Computed values

## InGaZnO<sub>4</sub> (P2/m, No. 10), osmium at the gallium position, ordered cations, spin moment of 2 μB in the +3 charge state and 1 μB in the +2 charge state
DD-r2SCAN + one-dimensional multiphonon theory with HSE06 coupling results
remark: the carrier changes its orbital on the way; other routes probably dominate; the repulsion is overstated; such values missed their lab check badly, and real capture can be far faster
direct multiphonon hole capture cross-section at 300 K, charge state +2: 1.4e-23 cm²

## NMe3 adsorbed on a free monolayer of MoS2, molecularly adsorbed at 0.72 per nm²
r2SCAN+rVV10 results
surface preparation energy (distortion to the adsorption geometry): 0.00 eV
deformation energy of the adsorbate: 0.00 eV
interaction energy between the deformed adsorbate and the deformed surface: -0.48 eV
nonlocal vdW term of the adsorption energy: -0.30 eV

## elementary step chain-C6* → CCCC* + C2* on Al<sub>3</sub>Ti(110) (Al termination), chain-C6: a chain of bare carbon atoms
rev-vdW-DF2 results
remark: this method missed its lab check
activation energy from the adsorbed reactant: 0.97 eV

## GaN(10-10) with each surface Ga terminated by one F and each surface N by one H, etch step *NH + HBr(g) → Br (on 1 Ga) + *NH-H (HBr splitting its H-Br bond), in-plane cell area of 0.99 nm²
r2SCAN+rVV10 results
remark: not checked against measurements
adsorption energy ΔE<sub>ads</sub> of the unreacted species (more negative = more strongly bound): -0.50 eV
ΔE (separated reactants → product): 0.81 eV